First-principles data

Na2Li2SSe (P4mm) by mTASK (remark: doubtful) -> hole eff. mass (directional harmonic avg.) 0.947 mₑ
LiCdCl3 (Pm-3m) by DFT-LDA -> hole eff. mass (directional harmonic avg.) 0.503 mₑ
BaCdTiSe4 (P4/nbm) by DFT (PBEsol) -> hole eff. mass (directional harmonic avg.) 0.691 mₑ, G_VRH 12.83 GPa, modulus of elasticity (Hill average) 33.32 GPa, C11 49.33 GPa, C12 15.32 GPa
MgSnS2 (P3m1) by BEEF-vdW -> hole eff. mass (directional harmonic avg.) 0.835 mₑ, G_VRH 18.31 GPa, modulus of elasticity (Hill average) 47.99 GPa, C11 76.02 GPa, C12 29.70 GPa
Cd2Zn3S4Se (I-4m2) by r2SCAN+D4 -> hole eff. mass (directional harmonic avg.) 0.402 mₑ
KGeP (R3m) by r2SCAN meta-GGA -> hole eff. mass (directional harmonic avg.) 0.410 mₑ
Ba3Br2Cl4 (Amm2) by DFT (PBEsol) (remark: doubtful) -> hole eff. mass (directional harmonic avg.) 1.093 mₑ
Al3GaTiO8 (Cm) by r2SCAN meta-GGA (remark: doubtful) -> hole eff. mass (directional harmonic avg.) 3.807 mₑ
NaAgTe (Cmme) by TASK -> hole eff. mass (directional harmonic avg.) 0.883 mₑ
Mg2Al3InO8 (Cm) by r2SCAN meta-GGA (remark: doubtful) -> hole eff. mass (directional harmonic avg.) 1.800 mₑ
Mg2ZnN2 (C2/m) by HSE06 hybrid DFT (remark: doubtful) -> hole eff. mass (directional harmonic avg.) 0.619 mₑ
KAgGa2S4 (I-42m) by DFT (PBEsol) (remark: doubtful) -> hole eff. mass (directional harmonic avg.) 1.495 mₑ
Cs2ThCl4IBr (Cm) by r2SCAN+D3(BJ)+SOC (remark: doubtful) -> hole eff. mass (directional harmonic avg.) 2.984 mₑ
Sc3GaAl2N6 (P-3m1) by r2SCAN meta-GGA -> hole eff. mass (directional harmonic avg.) 0.659 mₑ, G_VRH 144.8 GPa, modulus of elasticity (Hill average) 360.0 GPa, C11 469.2 GPa, C12 135.0 GPa
NaCd2GaS4 (I-42m) by r2SCAN+D3(BJ) -> hole eff. mass (directional harmonic avg.) 0.514 mₑ
BeScAlSe4 (I-4) by DFT-LDA (remark: doubtful) -> hole eff. mass (directional harmonic avg.) 2.581 mₑ